According to rev-vdW-DF2//r2SCAN+rVV10, the reaction N-H* + Ru(dmpd)2 → N-Ru(dmpd)* + Hdmpd (Ru(dmpd)2 = bis(2,4-dimethylpentadienyl)ruthenium) at a full inhibitor layer of acetylacetone (enol) (bound by Hacac + NH2* → C5H7O2* + NH3; 3.4 per nm²) on non-crystalline Si3N4 with 4.3 surface NH2 and 4.3 surface NH per square nanometer (surface cell area 1.16 nm²) (remark: not checked against measurements; from a constrained structure, not a true saddle; its edge-sharing tetrahedra may be unusually reactive; one patch of a glass that a learned potential made; the slab has a lower form) has a transition-state energy (relative to the separated reactants) of 9.06 eV, an activation barrier (from the adsorbed state) of 9.67 eV and a shift of the transition-state energy by the inhibitor (inhibited less uninhibited surface, each at its best site) of 8.69 eV.
At the r2SCAN+rVV10 level, the reaction O-H* + Hf(MeCp)2Me(OMe) → O-Hf(MeCp)2Me* + MeOH (Hf(MeCp)2Me(OMe) = methoxo(methyl)bis(methylcyclopentadienyl)hafnium) at a full inhibitor layer of bis(dimethylamino)dimethylsilane (bound by SiMe2(NMe2)2 + H* → SiC4H12N* + C2H7N; 2.1 per nm²), less one molecule per cell, on a-SiO2 (4.1 OH/nm²) (surface cell area 1.45 nm²) (remark: not checked against measurements; one patch of a glass that a learned potential made; the reference layer relaxed to a lower form; the slab has a lower form) shows a transition-state energy (relative to the separated reactants) of -0.18 eV, an activation barrier (from the adsorbed state) of 0.75 eV, a shift of the transition-state energy by the inhibitor (inhibited less uninhibited surface, each at its best site) of 0.62 eV, a reaction energy (from the separated reactants to the adsorbed products) of -0.45 eV and a reaction energy (from the separated reactants to the separated products) of -0.33 eV.
At the optB88-vdW//r2SCAN+rVV10 level, the reaction Mo(CO)6 → Mo(CO)5* + CO at a full inhibitor layer of 1,2,4-triazole (bound by triazole + OH* → C2H2N3* + H2O; 2.7 per nm²) on amorphous Al2O3 with 7.2 OH per nm² (1.11 nm² cell) (remark: not checked against measurements; one patch of a glass that a learned potential made; the slab has a lower form) shows a transition-state energy (relative to the separated reactants) of 0.51 eV, an activation barrier (from the adsorbed state) of 1.46 eV, a reaction energy (from the separated reactants to the adsorbed products) of 0.09 eV and a reaction energy (from the separated reactants to the separated products) of 0.44 eV.
According to rev-vdW-DF2 on r2SCAN+rVV10 geometries, the reaction Si-H + HF → Si-F + H2 of one molecule with one Si-H bond in hydrogenated amorphous silicon carbonitride (SiCN:H) with 39% H (modelled as Si36N22C28H54) (at one 1.49 Å bond picked for a low transition state, with the attacked Si bonded to 1 H, 2 N and 1 C, and the leaving H to 1 Si) (remark: barely checked against measurements; the glass is a bond-switching model; other bonds change too; probably about 0.2 eV too low, to judge by coupled cluster on molecules; the highest of 2 saddles) has a transition-state energy (relative to the free gas and the empty glass) of 0.50 eV and an activation barrier (from the molecule's lowest state beside the bond) of 0.87 eV.
At the ωB97M-V//r2SCAN+rVV10 level, the reaction O-[C4H12NSi]* + HfCl4 → O-HfCl3* + [C4H12NSi]Cl* at a full inhibitor layer of bis(dimethylamino)dimethylsilane (bound by SiMe2(NMe2)2 + H* → SiC4H12N* + C2H7N; 2.3 per nm²), less one molecule per cell, on hydroxylated m-ZrO2(-111) slab carrying 4.5 bridging OH per nm² (surface cell area 1.33 nm²) (remark: not checked against measurements) shows a transition-state energy (relative to the separated reactants) of -1.12 eV, an activation barrier (from the adsorbed state) of 2.46 eV and a reaction energy (from the separated reactants to the adsorbed products) of -2.07 eV.
According to HSE06-D3(BJ)//r2SCAN+rVV10, the reaction O-H* + MoO2Cl2 → O-MoO2Cl* + HCl at a full inhibitor layer of acetylacetone (enol) (bound by Hacac + OH* → C5H7O2* + H2O; 2.0 per nm²), less one molecule per cell, on amorphous TiO2 with 4.1 OH per nm² (1.46 nm² cell) (remark: not checked against measurements; from a constrained structure, not a true saddle; one patch of a glass that a learned potential made) has a transition-state energy (relative to the separated reactants) of -0.66 eV, an activation barrier (from the adsorbed state) of 0.55 eV and a shift of the transition-state energy by the inhibitor (inhibited less uninhibited surface, each at its best site) of 0.41 eV.
According to rev-vdW-DF2//r2SCAN+rVV10, the reaction Hf(NMe2)4 → Hf(NMe2)3* + NMe2* (Hf(NMe2)4 = tetrakis(dimethylamido)hafnium) at a full inhibitor layer of ethanol (bound by EtOH + OH* → C2H5O* + H2O; 5.6 per nm²) on Cu2O(100) with a bridging OH density of 5.6 nm⁻², as a model of the native oxide on Cu (surface cell area 1.43 nm²) (remark: not checked against measurements; a surface atom is drawn up, over an unknown barrier; from a constrained structure, not a true saddle) has a transition-state energy (relative to the separated reactants) of 3.83 eV and an activation barrier (from the adsorbed state) of 4.35 eV.
At the optB88-vdW//r2SCAN+rVV10 level, the reaction RuCpEt(CO)2 → Ru(C5H5)Et(CO)* + CO* (RuCpEt(CO)2 = dicarbonyl(cyclopentadienyl)(ethyl)ruthenium) at a full inhibitor layer of (dimethylamino)trimethylsilane (bound by SiMe3(NMe2) → SiC5H14N* + ½ H2; 1.9 per nm²), less one molecule per cell, on bare Ru(0001) (1.57 nm² cell) (remark: not checked against measurements) shows a transition-state energy (relative to the separated reactants) of -2.34 eV, an activation barrier (from the adsorbed state) of 0.48 eV, a shift of the transition-state energy by the inhibitor (inhibited less uninhibited surface, each at its best site) of 0.22 eV and a reaction energy (from the separated reactants to the adsorbed products) of -2.89 eV.
According to optB88-vdW//r2SCAN+rVV10, the reaction Hf(NEtMe)4 → Hf(NEtMe)3* + NEtMe* (Hf(NEtMe)4 = tetrakis(ethylmethylamido)hafnium) at a full inhibitor layer of pyridine (bound by pyridine → C5H4N* + ½ H2; 4.7 per nm²) on clean W(110) surface (surface cell area 1.48 nm²) (remark: not checked against measurements; from a constrained structure, not a true saddle; the inhibitors move aside, over an unknown barrier) has a transition-state energy (relative to the separated reactants) of 4.74 eV, an activation barrier (from the adsorbed state) of 5.68 eV and a shift of the transition-state energy by the inhibitor (inhibited less uninhibited surface, each at its best site) of 7.42 eV.
At the r2SCAN+rVV10 level, the reaction Al-O + H2O → Al-OH + H-O of one molecule with one Al-O bond in HfAl2O5 in non-crystalline form (avg. over 2 typical bond sites) (remark: barely checked against measurements; a learned potential made the glass; probably about 0.2 eV too low, to judge by coupled cluster on molecules; the search is unsure in glasses with a metal; many such bonds gave no path; the molecule may have easier ways to react; at some sites the attacked bond doesn't fully break; at some sites a higher saddle may lie on the way; at some sites it includes a lasting rearrangement of the glass) shows a transition-state energy (relative to the free gas and the empty glass) of 1.26 eV.
According to r2SCAN+rVV10, the reaction WF6 → WF5* + F* on a-HfO2 (6.7 OH/nm²) (surface cell area 1.19 nm²) (remark: this method missed its lab check on barriers; a higher saddle may lie on the way; one patch of a glass that a learned potential made; other bonds change too) has a transition-state energy (relative to the separated reactants) of -1.70 eV.
According to r2SCAN+rVV10, the reaction Mo(NtBu)2(NMe2)2 → Mo(NtBu)2(NMe2)* + NMe2* (Mo(NtBu)2(NMe2)2 = bis(tert-butylimido)bis(dimethylamido)molybdenum) at a full inhibitor layer of butanal (bound by butanal → C4H7O* + ½ H2; 5.9 per nm²), less one molecule per cell, on clean Mo(110) surface (surface cell area 1.54 nm²) (remark: not checked against measurements; a structure isn't fully relaxed; from a constrained structure, not a true saddle) has a transition-state energy (relative to the separated reactants) of 4.65 eV, an activation barrier (from the adsorbed state) of 5.38 eV and a shift of the transition-state energy by the inhibitor (inhibited less uninhibited surface, each at its best site) of 9.30 eV.